Simulation summary

orthorhombic TcTiO4 [Cmmm], element: Tc | PBEsol+U+V (U and V by linear response) | largest magnetic moment on any atom calculated with PBEsol+U+V 1.70 μB
monoclinic cobalt tetrafluoride [P2_1/c], element: Co | PBEsol+U+V (U and V by linear response) | largest magnetic moment on any atom calculated with PBEsol+U+V 2.26 μB